polar orthorhombic (Pca21) HfO2 with Zr on 25% of the cation sites, with the dopants filling adjacent cation planes in turn, normal to the polar phase's c axis (stress-free, Hf24Zr8O64 cell, single domain, axis 1 the long one and 3 along the polarization as counted from fluorite) was studied in r²SCAN (remark: not checked against measurements), where its 33 component of the piezoelectric stress tensor e equals -1.32 C/m², its 31 component of the piezoelectric stress tensor e equals -1.84 C/m², its 32 component of the piezoelectric stress tensor e equals -1.54 C/m², its 15 component of the piezoelectric stress tensor e equals -0.29 C/m² and its 24 component of the piezoelectric stress tensor e equals 0.66 C/m².
Within HSE06 on r2SCAN geometries, a Ga atom (neighbours O at 1.78, 1.84, 1.92 and 1.93 Å; nearest metal Ga at 2.73 Å; 2.01 Å from the defect) at an O vacancy (charge +2; the missing O was bonded to 1 Ga and 2 Zn; nearest metals Ga at 2.0 Å, Ga at 3.0 Å, Zn at 3.0 Å, Zn at 3.0 Å and Ga at 3.1 Å) in a-InGaZnO4 model prepared by cooling at 270 K/ps (remark: such values missed their lab check; a learned potential made the glass; includes a lasting rearrangement of the glass) is found to have a C_Q(⁷¹Ga) of 28.5 MHz and a quadrupole asymmetry parameter η of 0.69.